Crystal  Space group  Method  Remark  Formation energy [eV/atom]
TlGa2P3  No. 119  DFT (PBE)  -  -0.18
ordered RuGe0.25Si0.75  No. 146  DFT (r2SCAN)  doubtful: it includes the strain energy of another functional's geometry  -0.54